Simulation summary

compound & space group & case & theory & remark & result \\
\hline
hydroxylated α-cristobalite SiO$_{2}$(101) (single silanols, 4.9 OH/nm²) & - & band of the Si-O stretch of OH bonded to Si (2 modes per cell) at the reacting site after the step Hf-O-H* + GaMe3 → Hf-O-GaMe2* + CH4 (earlier: HfCl4 binds at O-H and loses Cl as HCl, then H2O replaces the grafted group's Cl with OH, releasing HCl (three times)), 1.6 nm² supercell & r2SCAN+rVV10 & such values missed their lab check in r2SCAN+rVV10; the product may have lower forms & ω$_{harm}$ (intensity-weighted mean) 949 1/cm; harmonic wavenumber after deuteration (H → D) 954 1/cm \\
2H-molybdenum disulfide & P6$_{3}$/mmc & N–vacancy defect pair (N$_{S}$–Vac$_{S}$), 2H polytype, at the measured lattice, charge 0, Cs but nearly C3v symmetry, local vibrational mode: the 3rd highest of 3 & r2SCAN & may lie within the host's longitudinal optical band & harmonic vibrational frequency 497 1/cm; localised-mode wavenumber in the harmonic approximation for ¹⁵N rather than ¹⁴N on the defect's N site 489 1/cm \\
2H-tungsten diselenide & P6$_{3}$/mmc & N dopant on a Se site (N$_{Se}$), 2H polytype, at the measured lattice, charge -1, C3v symmetry, local vibrational mode: the highest of 3, 2-fold degenerate & r2SCAN & - & harmonic vibrational frequency 575 1/cm; harmonic frequency from the reduced set of displacements used to compare functionals 577 1/cm; localised-mode wavenumber in the harmonic approximation for ¹⁵N rather than ¹⁴N on the defect's N site 557 1/cm \\
clean Ir(111) surface & - & band of the Ru-O stretch of O bonded to Ru (one mode per cell) at the reacting site after the step RuO4 → RuO3* + O*, 1.0 nm² supercell & r2SCAN+rVV10 & such values missed their lab check in r2SCAN+rVV10; the product may have lower forms & harmonic frequency 967 1/cm \\
clean Mo(110) surface & - & band of the symmetric Mo-Si stretch of SiH bonded to three Mo (one mode per cell) at the reacting site after the step SiH4 → SiH3* + H*, 1.1 nm² supercell & rev-vdW-DF2 & such values missed their lab check in r2SCAN+rVV10; the product may have lower forms & harmonic frequency 359 1/cm \\
ordered Hf$_{0.5}$Zr$_{0.5}$O$_{2}$ & Pc & Si–Sr defect pair (Si$_{Hf}$–Sr$_{Hf}$), polar orthorhombic phase, Hf and Zr in alternate (001) planes, charge -2, C1 symmetry, local vibrational mode: the 2nd highest of 3 & r2SCAN & its lab check passed, but had no case like this & harmonic vibrational frequency 841 1/cm; harmonic wavenumber for ²⁸Si → ³⁰Si isotopic substitution at the Si atom of the defect 833 1/cm \\
zinc telluride (ZnTe) & - & Al–vacancy defect pair (Al$_{Zn}$–Vac$_{Te}$), charge +1, Cs symmetry, local vibrational mode: the highest of 4 & HSE06 at r2SCAN's lattice & the structure may be metastable in r2SCAN & harmonic vibrational frequency (64-site supercell, single k-point) 277 1/cm \\
clean Ru(0001) surface & - & band of the torsion of CH3 bonded to three Ru (2 modes per cell) at the reacting site before the step AlMe2* → AlMe* + Me* (earlier: AlMe3 monomer dissociates at its bond to Me), 1.0 nm² supercell & PBEsol & such values missed their lab check in r2SCAN+rVV10; one Me had left the Al atom beforehand, which the equation doesn't show; other bonds also changed, which the equation doesn't show & ω$_{harm}$ (intensity-weighted mean) 495 1/cm \\
Si0.5Ge0.5(100), with OH on each dimer's Si and H on its Ge, on alternate sides of the row & - & band of the Si-O stretch of OH bonded to Si (mixed with the bend of OH bonded to Si; motion of the slab's own bonds; the higher in wavenumber of 2 such; 3 modes per cell), 1.2 nm² cell & PBEsol & one random arrangement of the alloy & ω$_{harm}$ (intensity-weighted mean) 857 1/cm \\
4H-silicon carbide & - & Al–C defect pair (Al$_{Si}$–C$_{i}$), 4H polytype, charge +3, Cs symmetry, local vibrational mode: the 4th highest of 7 found about its light atoms, mostly of atoms other than the defect's C and Al, in a phonon gap & r2SCAN & its lab check passed, but had no case like this; further local modes may be missing & harmonic vibrational frequency 711 1/cm \\
bare W(110) & - & band of the skeletal bend at N bonded to two C and two W (mixed with the antisymmetric W-N stretch of N bonded to two C and two W; the 2nd highest in wavenumber of 3 such; one mode per cell) at the reacting site after the step SiMe3(NMe2) → SiMe3* + NMe2*, 1.1 nm² cell & r2SCAN+rVV10 & such values missed their lab check in r2SCAN+rVV10; the product may have lower forms & harmonic frequency 392 1/cm; harmonic wavenumber after deuteration (H → D) 349 1/cm \\
Ge(100)-(2×1):H,OH (one of each per dimer, OH at the same end of every dimer in a row) & - & band of the Ge-O stretch of OH bonded to Ge (3 modes per cell) at the reacting site before the step O-H* + Hf(NEtMe)4 → O-Hf(NEtMe)3* + HNEtMe, 1.3 nm² supercell & rev-vdW-DF2 & - & ω$_{harm}$ (intensity-weighted mean) 612 1/cm \\
gallium nitride (GaN) & - & Mn–Be defect pair (Mn$_{Ga}$–Be$_{i}$), charge +2, Cs symmetry, local vibrational mode: the 2nd highest of 7 & HSE06 at r2SCAN's lattice & - & harmonic vibrational frequency 836 1/cm \\
indium phosphide (InP) & - & C–vacancy defect pair (C$_{P}$–Vac$_{P}$), charge +2, Cs symmetry, local vibrational mode: the highest of 3, mainly a stretch of In-C & RPBE at r2SCAN's lattice & - & harmonic vibrational frequency (64-site supercell, single k-point) 582 1/cm \\
Cu2O & Pn-3m & N on O's site next to interstitial H, charge 0, Cs symmetry, local vibrational mode: the 3rd highest of 5, a bend or wag of H across its bond to N & HSE06 at r2SCAN's lattice & the structure may be metastable in r2SCAN & harmonic vibrational frequency 760 1/cm \\
Si(110) covered with hydrogen except at the reacting site & - & band of the Si-Si stretch of SiH2 bonded to two Si (mixed with the Si-Si stretch of SiH3 bonded to Si; one mode per cell) at the reacting site before the step Si2H5* → SiH* + SiH4(g) (at two bonded surface atoms (Si-Si2H5 and Si-H)), 1.3 nm² supercell & rev-vdW-DF2 & less sure, as it couples to atoms that were held & harmonic frequency 446 1/cm \\